{"formula": "ordered Sb2Se0.5Te2.5", "sg": "P2/m", "case": "two-dimensional crystal, 2 layers thick", "xc": "RPBE+D3", "calculated bandgap [eV]": 0.5}